Simulation summary

GFN1-xTB (tight binding) gives InGaN2 (space group P3m1) (+0.5% biaxial strain in the (10-10) plane) a strain energy per atom of 0.374 meV atom⁻¹ and an average in-plane stress (tensile positive) of 0.797 GPa.
PET-OMAD-S (machine-learned potential) predicts that SnSiC2 (space group No. 160) ((0001)-plane biaxial strain: +0.8%) (remark: without LO-TO splitting) has an ω_max(Γ) of 784 cm-1.
HSE06+D3(BJ) gives AgCu3O2 (space group No. 166) a theoretical Eg (direct) of 1.979 eV.
PBE+U gives NaCoAsO4 (space group No. 148) a volume per atom of 14.2 Å^3/atom.